Computed values

crystal & space group & method & result \\
\hline
Pm6WO12 & R-3, No. 148 & r²SCAN shifted to the HSE06 gap & long-wavelength index of refraction 2.04; electronic part of the relative permittivity (εel) 4.17; real part of the complex refractive index at 589 nm 2.09; long-wavelength birefringence 0.040; birefringence (λ = 589 nm) 0.042; Abbe number 30 \\
C8H7O2RbTe & P21/c & r²SCAN+rVV10 & electron effective mass in a direction tilted 3 degrees from the a axis 4.0 m_0; me*[010] 8.1 m_0; electron effective mass me* at 3° from the (001) normal 25 m_0 \\
K6PtF12 & R-3, No. 148 & r²SCAN & worst-axis resistivity scaling figure of merit ρ0 × λ 210 ×10⁻¹⁶ Ω m²; spin polarisation of the current -100 % \\
In(SeO3)Cl & Pbca & r²SCAN+rVV10 & main component Vzz of the EFG tensor at Cl -11.6 ×10²¹ V/m²; EFG asymmetry parameter η at the Cl site 0.10; Cl quadrupolar coupling magnitude 22.8 MHz; highest pure quadrupole resonance frequency of chlorine 11.4 MHz \\
chromium dichloride & Pnnm, No. 58 & r²SCAN+U & elastic tensor component C11 22.7 GPa; elastic tensor component C12 10.8 GPa; elastic tensor component C13 11.0 GPa; elastic tensor component C22 26.0 GPa; elastic tensor component C23 16.1 GPa; elastic tensor component C33 93.6 GPa \\
Ca4RuSn & C2/c, No. 15 & r²SCAN & main component Vzz of the EFG tensor at Ru -1.08 ×10²¹ V/m²; EFG asymmetry parameter η at the Ru site 0.71; Ru quadrupolar coupling magnitude 12.0 MHz; highest pure quadrupole resonance frequency of ruthenium 3.33 MHz; main component Vzz of the EFG tensor at Sn 8.18 ×10²¹ V/m²; EFG asymmetry parameter η at the Sn site 0.38 \\
MgNi2Al3 & P4/mmm, No. 123 & r²SCAN & optical reflectivity R at 450 nm 54 %; optical reflectivity R at 550 nm 56 %; optical reflectivity R at 633 nm 58 %; optical reflectivity R at 650 nm 60 % \\
KNa3RuO5 & C2/m, No. 12 & r²SCAN & electron band mass 21.00 m_0 \\
RbNaTeCl6 & P312, No. 149 & r²SCAN+rVV10 & electron band mass 2.10 m_0 \\
SrPd2GaGe & P4/nmm, No. 129 & r²SCAN & ε2^inter(3 eV) 4.6; ε2^inter(5 eV) 5.3 \\
Y4MnS7 & Cm, No. 8 & r²SCAN & mean Bader basin volume V_Bader of Y 14.4 Å³; mean Bader basin volume V_Bader of Mn 11.8 Å³; mean Bader basin volume V_Bader of S 27.8 Å³ \\
Ba2La3Cu2CmO10 & Amm2, No. 38 & r²SCAN & size of the spin moment per copper atom with spin-orbit interaction included 0.60 μ_B; Cm-site μ_spin magnitude (incl. SO coupling) 6.15 μ_B; net μ_spin (SOC) 4.84 μB per formula unit \\
RbTaOBr4 & C2, No. 5 & r²SCAN+rVV10 & mean atoms-in-molecules (AIM) charge on Rb 0.84 e; mean atoms-in-molecules (AIM) charge on Ta 2.60 e; mean atoms-in-molecules (AIM) charge on O -1.16 e; mean atoms-in-molecules (AIM) charge on Br -0.57 e \\
AcHTe & P-6m2, No. 187 & r²SCAN+rVV10 & E above hull 0.0 meV atom⁻¹; cohesive energy 4.40 eV/atom; theoretical density 7.76 g/cm3; ΔHf (incl. SOC) -1.501 eV/atom \\
CaMg2Cu & Cmcm & r²SCAN & color coordinate L* 86; a* value -3; b* value -6; chroma in the CIE L*a*b* colour space 6 \\
Sc6Ge2SiS3 & C2/m, No. 12 & r²SCAN & Sc 3d orbital occupancy per atom 1.8; occupied Sc 3d band centre relative to EF -2.51 eV; Ge 4s orbital occupancy per atom 1.4; occupied Ge 4s band centre relative to EF -8.26 eV; Ge 4p orbital occupancy per atom 3.3; occupied Ge 4p band centre relative to EF -1.77 eV \\
La3RhPt8 & R-3m, No. 166 & r²SCAN & intraband plasma frequency 2.92 eV; rms Fermi velocity ⟨v_F²⟩^(1/2) 2.82 ×10⁵ m/s; λ × ρ0 17.5 ×10⁻¹⁶ Ω m²; minimum plasma energy ħω_p 2.19 eV; ωp,max 3.23 eV; figure of merit ρλ along the optimal transport axis 14.5 ×10⁻¹⁶ Ω m² \\
Ba4TbSbO8 & Cmmm, No. 65 & r²SCAN & hole mass along the b-axis 2.7 m_0; m*h,a 15 m_0; hole eff. mass (c direction) 21 m_0 \\
Ti5TaRu6 & Immm, No. 71 & r²SCAN & minimum Ti–Ru interatomic distance 2.65 Å; minimum Ta–Ru interatomic distance 2.68 Å \\
Ba2ZrH8 & Pnma, No. 62 & r²SCAN shifted to the HSE06 gap & long-wavelength index of refraction 2.02; electronic part of the relative permittivity (εel) 4.08; real part of the complex refractive index at 589 nm 2.09; long-wavelength birefringence 0.032; birefringence (λ = 589 nm) 0.038; Abbe number 19 \\
V5B2As & I4/mcm & r²SCAN & As 4p orbital occupancy per atom 3.7; occupied As 4p band centre relative to EF -5.09 eV \\
BaPt2SnSb & P21/m, No. 11 & r²SCAN & worst-axis resistivity scaling figure of merit ρ0 × λ 27.3 ×10⁻¹⁶ Ω m² \\
PtCu4Au & Pmmm, No. 47 & r²SCAN & ε2^inter(3 eV) 9.0; ε2^inter(5 eV) 5.5 \\
YCdIn & P63mc, No. 186 & r²SCAN & Y 4d orbital occupancy per atom 2.2; occupied Y 4d band centre relative to EF -1.98 eV; Cd 4d orbital occupancy per atom 9.9; occupied Cd 4d band centre relative to EF -9.23 eV; In 5s orbital occupancy per atom 1.3; occupied In 5s band centre relative to EF -5.93 eV \\
MgPtCuIn & F-43m & r²SCAN & mean Bader basin volume V_Bader of Mg 5.5 Å³; mean Bader basin volume V_Bader of Pt 26.4 Å³; mean Bader basin volume V_Bader of Cu 15.9 Å³; mean Bader basin volume V_Bader of In 17.1 Å³ \\
C6H16Ag2Br4N2 & P21/c, No. 14 & r²SCAN + SOC & valence-band spin-splitting energy 0.00 meV; spin-splitting parameter α of the valence band 0.00 eV Å; spin-splitting energy ΔE (CB) 0.00 meV; spin-splitting coefficient α for conduction electrons 0.00 eV Å \\
Ni3Sn & Pmmn, No. 59 & r²SCAN & elastic tensor component C11 308 GPa; elastic tensor component C12 121 GPa; elastic tensor component C13 140 GPa; elastic tensor component C22 287 GPa; elastic tensor component C23 152 GPa; elastic tensor component C33 268 GPa \\
RbAl3P6O20 & C2221, No. 20 & r²SCAN & main component Vzz of the EFG tensor at Rb -3.93 ×10²¹ V/m²; EFG asymmetry parameter η at the Rb site 0.44; Rb quadrupolar coupling magnitude 12.7 MHz; highest pure quadrupole resonance frequency of rubidium 6.54 MHz \\
Ti2Ta3Si4 & P21/c, No. 14 & r²SCAN & avg. Im ε_inter for λ from 800 to 2500 nm 40 \\
ε-triiron carbide & - & r²SCAN & avg. Im ε_inter for λ from 800 to 2500 nm 37 \\
Sc6PtGa2 & Immm, No. 71 & r²SCAN & mean atoms-in-molecules (AIM) charge on Sc 1.20 e; mean atoms-in-molecules (AIM) charge on Pt -3.23 e; mean atoms-in-molecules (AIM) charge on Ga -1.97 e \\
Co5Pt & Cmmm & r²SCAN & cobalt 3d density of states at the Fermi energy per eV per cobalt atom 0.64; platinum 5d density of states at the Fermi energy per eV per platinum atom 0.31 \\